Simulation summary

Crystal	System	Method	Remark	Mo 3d5/2 binding energy (referenced to the Fermi level, calibrated to one measured line) [eV]	Mo 3d5/2 binding energy shift relative to the substrate peak [eV]
Mo(110) with half a monolayer of O adsorbed at three-fold hollows in a (2×1) pattern	surface Mo atom (bonded to 2 O and 10 Mo, and to Cl of the adsorbate; 1.1 Å below the adsorbate-free surface's top heavy atom) beside intact adsorbed AlMe2Cl, θ = 0.89 nm⁻²	RPBE ΔSCF on r2SCAN+rVV10 geometries	its lab check passed, but had no case like this; at best metastable, as a reacted form is lower	228.28	0.39